DFT results

cubic MnTi2O4 by PBE+U -> V/N 11.6 Å³/atom